formula  space group  case  theory  static dielectric constant used in AMSET  effective polar phonon frequency in energy units [meV]
CuAlGeSe4  I-4  -  phonons at Γ and the response to a field (r2SCAN)  10.4  32
Zn2Al2S5  P21  temperature: 300, bands: hse06, carriers: electrons, doping: 19  phonons at Γ and the response to a field (r2SCAN)  7.6  43
MgCN2  R-3m  -  phonons at Γ and the response to a field (r2SCAN)  8.1  64
Mg2SeS  Pna21  temperature: 600, bands: hse06, carriers: electrons, doping: 19  phonons at Γ and the response to a field (r2SCAN)  6.6  47
CdGa4As4S  R3m  -  phonons at Γ and the response to a field (r2SCAN+rVV10)  12.7  34
Cd5SeS4  I-4  temperature: 600, bands: hse06, carriers: holes, doping: 19  phonons at Γ and the response to a field (r2SCAN+rVV10)  9.1  34
Ba3AsP2  P-62m  -  phonons at Γ and the response to a field (r2SCAN+rVV10)  13.7  23
Ag2GeSe2S  Cmc21  -  phonons at Γ and the response to a field (r2SCAN+rVV10)  11.8  21
ZnAlPS  R3m  -  phonons at Γ and the response to a field (r2SCAN+rVV10)  9.1  47
Na2ZnPtO4  P2/m  -  phonons at Γ and the response to a field (r2SCAN)  9.8  50
CaGeTe2  R-3m  temperature: 300, bands: hse06, carriers: electrons, doping: 19  phonons at Γ and the response to a field (r2SCAN)  95.3  20
ZnGa2S4  P-42m  -  phonons at Γ and the response to a field (r2SCAN)  8.9  37
RbCu3Se2  P-3m1  -  phonons at Γ and the response to a field (r2SCAN)  7.0  13
WTeS  P-3m1  -  phonons at Γ and the response to a field (r2SCAN+rVV10)  13.2  21
TaI4  C2/m  -  phonons at Γ and the response to a field (r2SCAN+rVV10)  8.7  16
ZnPdF6  R-3  -  phonons at Γ and the response to a field (r2SCAN+rVV10)  6.3  45